crystal & symmetry & functional & heat of formation [eV per atom] \\
\hline
CaCdZn & Ima2, orthorhombic & PET-MAD-S 1.6 (machine-learned potential) & -0.33 \\